Computed values

crystal & symmetry & system & method & remark & result \\
\hline
As10Te3 & R-3m, No. 166 & neutral As_Te defect (3-fold site), 52 atoms per supercell & r2SCAN+D3(BJ) & - & DOS within ~0.4 eV of EF 0.150 states/eV per atom \\
YScCSe & R3m & (11-20) surface, 3.6 Å film & r2SCAN+rVV10 & - & specific surface energy 1.3 J m-2 \\
yttrium manganese palladium silicide (YMnPdSi2) & - & (100) surface slab, t ≈ 8 Å, outermost Mn atoms replaced with Fe & r2SCAN & - & DOS within ~0.2 eV of EF 0.444 states/eV per atom; electron spin polarization in an energy window around EF 6.95 %; largest single-site spin moment (m_max) 3.554 Bohr magnetons \\
BaCa & R-3m & neutral N interstitial, 32-atom cell, Ca-rich & AM05 & doubtful: it includes the strain energy of another functional's geometry & E_form -2.1 eV \\